DFT results

r2SCAN+rVV10 run on SrV3O8 in C2/m, (100) surface, 4.3 Å film finished: VBM depth below vacuum = 6.02 eV